DFT results

crystal & space group & case & method & result & experiment \\
\hline
Y4ZnGe3 (yttrium zinc germanide) & P4/mmm, tetragonal & - & rev-vdW-DF2 & density of states within about 0.2 eV of the Fermi level 0.766 states/eV per atom & - \\
Cd2Zn3S2Te3 & R3m, rhombohedral & at a pressure of 0.5 GPa & MACE-MPA-0 (machine-learned potential) & lowest optical phonon at the zone centre (negative if imaginary) 23.12 cm⁻¹ & - \\
MgZn3Se2Te2 & P3m1 & - & HSE06 & computed band gap 1.68 eV & - \\
Na2ZnSiS4 & I-4, tetragonal & - & SCAN+rVV10 & formation energy -1.16 eV/atom & - \\
HgS (mercury sulfide) & C2, monoclinic & - & rVV10 & lattice constant a 7.339 Å; lattice constant b 4.236 Å; lattice constant c 9.676 Å; density 7.706 g/cm³; mean distance to the nearest neighbour 2.432 Å; mean distance from Hg to its 2 nearest neighbours 2.432 Å & HgS (cinnabar, P3121): density = 8.12 g/cm³ (293 K) \\
TiRuAl4 & Amm2 & - & rMS-RPBEl & formation energy -0.44 eV/atom & - \\
In2GaAlAs4 (indium gallium aluminum arsenide) & R3m, rhombohedral & - & PET-OMAD-S (machine-learned potential) & volume 25.5 Å³/atom & - \\
YLuCuO2 (yttrium lutetium copper oxide) & I4mm, tetragonal & - & r²SCAN & density of states within about 0.2 eV of the Fermi level 0.189 states/eV per atom & - \\
Ca8SnGeP2 & I4/mmm, tetragonal & at a pressure of 1 GPa & PBEsol & density of states within about 0.4 eV of the Fermi level 0.388 states/eV per atom & - \\
intermetallic Ti3AuZn2 & P4mm, tetragonal & - & vdW-DF3-opt1 & formation energy -0.26 eV/atom & - \\
NaBeP (sodium beryllium phosphide) & P-6m2, hexagonal & - & r²SCAN & formation energy -0.57 eV/atom & - \\
Ga2Al2N3Sb & Cmm2 & - & r²SCAN & density 5.100 g/cm³; mean distance to the nearest neighbour 2.050 Å; lattice constant a 6.751 Å; lattice constant b 7.052 Å; lattice constant c 4.885 Å; mean distance from the Sb site to its 4 nearest neighbours 2.432 Å & - \\